According to TASK, near-interfacial V_O defect with one N atom added, a-Al2O3 on a-InGaZnO4 (within non-crystalline Al2O3, 5.1 Å from interface no. 2) (remark: one site in one model; the defect moves or rebonds away from this site; a nearby site is lower; a lower state of another sort isn't counted; includes a wider rearrangement of the stack; an unsure charge correction; the same calculation in HSE06 missed its lab check) has an ε(+4/0) − E_VBM, a-InGaZnO4 of 1.40 eV.